Calculated properties

Within HSE06 ΔSCF on r2SCAN+rVV10 geometries, a C atom (in C3H9O2Si; bonded to 3 H and O; one of 2 alike) of the adsorbed product of the step O-H* + SiMe(OMe)3 → O-SiMe(OMe)2* + MeOH on (101) face of alpha-cristobalite SiO2 carrying 4.9 hydroxyls per square nanometre as single silanols (θ = 0.61 nm⁻²) (remark: not checked against measurements; the product may have lower forms) is found to have a core-level C 1s binding-energy shift (relative to C bonded to 3 H and O in gaseous SiMe(OMe)3) of 0.20 eV.